Calculated properties

At the GGA-PBEsol level, the band of the O-H stretch of weakly hydrogen-bonded OH bonded to Si (the higher in wavenumber of 2 such; one mode per cell) at the reacting site before the step Ga-O-H* + HfCl4 → Ga-O-HfCl3* + HCl (earlier: GaMe3 binds at O-H and loses Me as CH4, then H2O replaces the grafted group's Me with OH, releasing CH4 (twice)) on α-cristobalite SiO₂(101) with a single-silanol density of 4.9 nm⁻² (lateral cell size 1.6 nm²) (remark: another conformer than in r2SCAN+rVV10) shows an average length of the stretching bonds of 0.978 Å.